Q: What does r2SCAN+U give for Cu<sub>2</sub>FeSc<sub>2</sub>O<sub>6</sub> in P2/m?
A: The net spin moment is 0.0 μB/atom.

Task: estimate the r²SCAN result for Ba<sub>3</sub>BiSnO<sub>4</sub> in Aem2.
Answer: net spin moment 0.0 μB/atom